First-principles data

Crystal	Space group	Method	Result
VCo	P4/nmm	AM05	density of states within about 0.2 eV of the Fermi level 1.206 states/eV per atom; mean Fermi velocity 1.732 10⁵ m/s; spin polarisation near the Fermi level -50.52 %; largest spin moment on one atom 0.960 μB
Cr2Ga	I4/mcm	DFT-PBEsol	density of states within about 0.2 eV of the Fermi level 1.054 states/eV per atom